{"compound": "β-Si3N4(0001) surface with 6.0 NH2 and 6.0 NH groups per nm²", "system": "O atom (in a molecule with no bond to the surface; bonded to C; accepting an H bond from N) of intact adsorbed HCOOH, areal coverage of 0.67 per square nanometer", "method": "r2SCAN+rVV10", "O-C bond distance [angstrom]": 1.22, "accepted H-bond length (H···acceptor, N donor) [angstrom]": 2.14, "Δz above the uppermost heavy atom of the adsorbate-free surface [angstrom]": 2.2}
{"compound": "gas-phase dissociative electron attachment e⁻ + AsH2(NHMe) → AsH(NHMe) + H⁻", "method": "ωB97M-V//ωB97X-D3(BJ)", "remark": "not checked against measurements", "thermodynamic threshold (T = 0 K) [eV]": 2.11}